Simulation summary

When Mg2HgSe3 (space group C2/m) is calculated with r2SCAN, the formation energy is -1.0 eV/atom.

We ran r²SCAN+rVV10 on Ti2Ru3Ni2Al3 (space group P4mm) (remark: doubtful: it includes the strain energy of another functional's geometry) and found that its formation energy is -0.7 eV/atom.

We ran revTPSS on AuAgPd2In2 (space group P3m1) (remark: doubtful: it includes the strain energy of another functional's geometry) and found that its formation energy is -0.3 eV/atom.

When ZnTlGaSe<sub>2</sub>Te<sub>2</sub> (space group C2) is calculated with PBEsol, the formation energy is -0.3 eV/atom.